| formula | space group | system | functional | remark | result | experiment |
|---|---|---|---|---|---|---|
| MoNi6Si6 | P6/mmm | +2.4% biaxial strain in the (0001) plane | DFT-r2SCAN | doubtful | DOS within ~0.4 eV of EF 0.395 states/eV per atom | - |
| Al7NiPt2Ru4 | P4mm | at 8 GPa | DFT-r2SCAN | - | DOS within ~0.4 eV of EF 0.400 states/eV per atom | - |
| WNbS3Te | Pm | -0.5% biaxial strain in the (001) plane | optB88-vdW | doubtful | DOS within ~0.4 eV of EF 0.512 states/eV per atom | - |
| W2MgCaSe8 | I-4 | - | AM05 | - | DOS within ~0.4 eV of EF 0.194 states/eV per atom | - |
| NbWO4 | Pmn21 | +3.6% biaxial strain in the (001) plane, other dimensions held | DFT-PBEsol | - | DOS within ~0.4 eV of EF 0.480 states/eV per atom | - |
| MoNbW2Ge2Si6 | Pm | - | r2SCAN+rVV10 | - | DOS within ~0.4 eV of EF 0.214 states/eV per atom | - |
| NbWMo2S8 | P-6m2 | at 1 GPa | PBE+D3(BJ) | - | DOS within ~0.4 eV of EF 0.187 states/eV per atom | - |
| Hf5Pt3Si8 | Pm | on the lattice of Ti5Pt3Si8 | LAK | - | DOS within ~0.4 eV of EF 0.331 states/eV per atom | - |
| PdS2 | Pbca | - | DFT (LDA) | - | DOS within ~0.4 eV of EF 0.202 states/eV per atom | - |
| Ti3HfSi4 | P2_1/m | - | r2SCAN+rVV10 | - | DOS within ~0.4 eV of EF 0.341 states/eV per atom | - |
| L1₀-ordered AgAu | - | - | DFT-PBE | - | DOS within ~0.4 eV of EF 0.299 states/eV per atom; relative energy E_rel (reference: R-3m ordering) -16.14 meV per atom | - |
| NiCo7Si8 | R3 | -1.5% biaxial strain in the (0001) plane | DFT-PBEsol | - | DOS within ~0.4 eV of EF 0.292 states/eV per atom; strain energy 6.951 meV per atom; half-trace of the in-plane stress tensor (compression negative) -7.059 GPa | - |
| PbSi5Ge6 | P3m1 | - | RPBE | - | DOS within ~0.4 eV of EF 0.115 states/eV per atom | - |
| Nb5HfN6 | P-6m2 | on the lattice of HfZr5N6 | rSCAN | - | DOS within ~0.4 eV of EF 0.321 states/eV per atom | - |
| δ-MoN | P63mc | +1% uniaxial strain along [0001] | WC | - | DOS within ~0.4 eV of EF 0.420 states/eV per atom | - |
| spinel Ni3O4 | - | - | DFT-r2SCAN | - | DOS within ~0.4 eV of EF 0.601 states/eV per atom | - |
| Ga3Hf5 | P6_3/mcm | +2.4% biaxial strain in the (0001) plane | DFT (LDA) | - | DOS within ~0.4 eV of EF 0.782 states/eV per atom | - |
| TaZrAlC3 | C2/m | - | DFT-PBE | - | DOS within ~0.4 eV of EF 0.213 states/eV per atom; relative energy E_rel (reference: Imm2 ordering) 11.99 meV per atom | - |
| SnCuNi2 | P3m1 | -1.5% biaxial strain in the (0001) plane | DFT-r2SCAN | - | DOS within ~0.4 eV of EF 0.524 states/eV per atom; strain energy 6.160 meV per atom; half-trace of the in-plane stress tensor (compression negative) -5.211 GPa | - |
| SnVSe4 | P-3m1 | spins alternating (0001) planes | PBE+D3(BJ) | - | DOS within ~0.4 eV of EF 0.501 states/eV per atom; maximum site-projected spin moment 1.342 Bohr magnetons; energy relative to the solution obtained from ferromagnetic initial spins 1.57 meV per V atom | - |
| MoW3S4Te4 | Pm | - | r2SCAN+D3(BJ) | - | DOS within ~0.4 eV of EF 0.245 states/eV per atom | - |
| Mn3O4 | Fd-3m | - | DFT-PBEsol | - | DOS within ~0.4 eV of EF 0.529 states/eV per atom; spin polarisation of the electronic states near the Fermi level -87.99 %; maximum site-projected spin moment 3.498 Bohr magnetons | Mn3O4 (hausmannite, I41/amd): ordered moment = 3.78 μB (for Mn, 29 K, tetrahedral A site) |
| Cr4MgTe8 | R-3m | - | DFT-r2SCAN | - | DOS within ~0.4 eV of EF 0.375 states/eV per atom; spin polarisation of the electronic states near the Fermi level 31.78 %; maximum site-projected spin moment 3.298 Bohr magnetons | - |
| Mn5C2 | C2/c | +3% biaxial strain in the (001) plane | DFT-PBEsol | - | DOS within ~0.4 eV of EF 1.109 states/eV per atom; strain energy 27.31 meV per atom; half-trace of the in-plane stress tensor (compression negative) 16.45 GPa | - |
| NiS | Cmc2_1 | - | DFT (LDA) | - | DOS within ~0.4 eV of EF 0.953 states/eV per atom | - |
| Nb4CP3 | P3m1 | - | DFT-PBE | - | DOS within ~0.4 eV of EF 0.492 states/eV per atom | - |
| Al10NbW | P312 | - | DFT-PBEsol | doubtful | DOS within ~0.4 eV of EF 0.293 states/eV per atom | - |
| Au2Sr3 | R-3 | +2.25% shear strain between [0001] and [11-20] | DFT-PBE | - | DOS within ~0.4 eV of EF 0.660 states/eV per atom; strain energy 0.571 meV per atom; shear stress 0.242 GPa | - |
| VTa6C7 | Immm | - | DFT-r2SCAN | - | DOS within ~0.4 eV of EF 0.367 states/eV per atom | - |
| MnP-type IrSi | Pnma | - | DFT (LDA) | - | DOS within ~0.4 eV of EF 0.390 states/eV per atom | - |
| Rh6ScC2S2 | Pm | +3% biaxial strain in the (100) plane | PW91 | - | DOS within ~0.4 eV of EF 0.542 states/eV per atom | - |
| MoW2VS8 | P-6m2 | on the lattice of NbW2MoS8 | rVV10 | - | DOS within ~0.4 eV of EF 0.151 states/eV per atom; spin polarisation of the electronic states near the Fermi level -26.97 %; maximum site-projected spin moment 0.766 Bohr magnetons | - |